Simulation summary

Calculations on a neutral Bi vacancy (V_Bi) in Bi2InSe4Cl [C2/m] (24-atom cell, from the pure elements) with MACE-MPA-0 (machine-learned potential) yield an E_f of 2.52 eV.
With DFT-r2SCAN, we obtain for the (010) surface of CaRhBi [Pnma] (4.7 Å film) a workfunction of 3.27 eV.